Computed values

Task: estimate the r2SCAN result for CoRuRh2 in Pmmm.
Answer: Ru quadrupolar coupling magnitude 14.3 MHz, highest nuclear quadrupole resonance frequency of ruthenium 4.22 MHz, electric field gradient Vzz at Rh -2.07 ×10²¹ V/m² and asymmetry parameter η of the Rh EFG tensor 0.54

Q: What does r2SCAN give for GdNiIn in P-62m?
A: The In quadrupolar coupling magnitude is 43.0 MHz and the highest nuclear quadrupole resonance frequency of indium is 7.15 MHz.